{"compound": "BaClNO3", "space_group": "#62", "system": "(0 0 1) facet, terminated by O over N", "method": "r2SCAN meta-GGA", "E_surf [J m⁻²]": 0.28}
{"compound": "SrP2O6", "space_group": "P21/c", "system": "(011) surface, ending in O over PO2", "method": "r2SCAN meta-GGA", "E_surf [J m⁻²]": 0.60}
{"compound": "Bi2O9SrTa2", "space_group": "#41", "system": "(1 0 0) facet, terminated by a half layer of O over SrBi2Ta2O3", "method": "r2SCAN meta-GGA", "E_surf [J m⁻²]": 1.19}
{"compound": "BiCu3Se4", "space_group": "#121", "system": "(0 0 1) facet, terminated by a half layer of Cu over 2 Se", "method": "r2SCAN meta-GGA", "E_surf [J m⁻²]": 0.40}
{"compound": "CuO6Ru2", "space_group": "#136", "system": "(1 0 1) facet, terminated by O over RuO", "method": "r2SCAN meta-GGA", "E_surf [J m⁻²]": 0.98}
{"compound": "Co2Ga2Sn", "space_group": "#164", "system": "(10-10) facet, terminated by a half layer of Sn over CoGa", "method": "r2SCAN meta-GGA", "E_surf [J m⁻²]": 1.15}
{"compound": "Bi2FeGd6", "space_group": "#189", "system": "(10-10) facet, terminated by Gd over Bi", "method": "r²SCAN+rVV10", "E_surf [J m⁻²]": 1.04}
{"compound": "AgLa3S7Sn", "space_group": "#173", "system": "(10-10) facet, terminated by a half layer of Ag over 2 S", "method": "r2SCAN meta-GGA", "E_surf [J m⁻²]": 0.67}
{"compound": "Ag4O4Si", "space_group": "#86", "system": "(1 1 1) facet, terminated by O over Ag", "method": "r2SCAN meta-GGA", "E_surf [J m⁻²]": 0.59}
{"compound": "CaRuZn", "space_group": "Imma", "system": "(001) surface, ending in half a plane of Zn over Ca", "method": "r2SCAN meta-GGA", "E_surf [J m⁻²]": 1.09}
{"compound": "6H-SZn", "space_group": "#186", "system": "(10-10) facet, terminated by a half layer of SZn over SZn", "method": "r2SCAN meta-GGA", "E_surf [J m⁻²]": 0.82}
{"compound": "thortveitite-type O7Sc2Si2", "system": "(1 1 0) facet, terminated by 2 O over Sc", "method": "r2SCAN meta-GGA", "E_surf [J m⁻²]": 1.04}
{"compound": "antiperovskite Mn3NPd", "system": "(1 1 0) facet, terminated by a half layer of Mn over MnPdN", "method": "r2SCAN meta-GGA", "E_surf [J m⁻²]": 1.82}
{"compound": "B2Ga2O7Sr", "space_group": "#63", "system": "(1 1 1) facet, terminated by a half layer of O over GaB, O, a half layer of O and O", "method": "r2SCAN meta-GGA", "E_surf [J m⁻²]": 1.09}
{"compound": "WMo", "space_group": "Fd-3m", "system": "(110) surface, ending in WMo over WMo", "method": "r2SCAN meta-GGA", "E_surf [J m⁻²]": 3.28}
{"compound": "BN4Zr5", "space_group": "#87", "system": "(3 1 0) facet, terminated by BN4Zr5 over BN4Zr5", "method": "r2SCAN meta-GGA", "E_surf [J m⁻²]": 1.58}
{"compound": "B2AsP", "space_group": "I-42d", "system": "(001) surface, ending in half a plane of B over AsP", "method": "r2SCAN meta-GGA", "E_surf [J m⁻²]": 2.02}
{"compound": "Ca2Mn3O8", "space_group": "#12", "system": "(3 1 -1) facet, terminated by 2 O over Mn", "method": "r²SCAN+U", "E_surf [J m⁻²]": 1.02}
{"compound": "Ba(OH)Br", "space_group": "Pnma", "system": "(100) surface, ending in Br over O", "method": "r2SCAN meta-GGA", "E_surf [J m⁻²]": 0.42}
{"compound": "GeP2", "space_group": "#55", "system": "(0 1 0) facet, terminated by P over P and P", "method": "r²SCAN+rVV10", "E_surf [J m⁻²]": 0.18}
{"compound": "Y3RhSi2", "space_group": "Pnma", "system": "(101) surface, ending in Y over Y and YSi2", "method": "r2SCAN meta-GGA", "E_surf [J m⁻²]": 1.06}
{"compound": "Ni2Sc2Sn", "space_group": "#127", "system": "(1 0 0) facet, terminated by Sc over Ni", "method": "r2SCAN meta-GGA", "E_surf [J m⁻²]": 1.54}
{"compound": "O9P2Ti2", "space_group": "#2", "system": "(1 0 1) facet, terminated by O over O, P, 2 O, OP and 2 O", "method": "r2SCAN meta-GGA", "E_surf [J m⁻²]": 0.64}
{"compound": "cubic perovskite KMnF3", "space_group": "Pm-3m", "system": "(210) surface, ending in half a plane of KF over MnF2", "method": "r²SCAN+U", "E_surf [J m⁻²]": 0.63}